Calculated properties

With DFT (LDA), we obtain for SnGeSi4(010) surface (#44) (8.0 Å film with H-terminated surfaces) an E_vac − E_VBM of 4.44 eV.
Calculations on Al2GaP3(11-20) surface (#156) (t_film = 5.8 Å) with DFT-PBEsol yield an E_vac − E_VBM of 5.60 eV.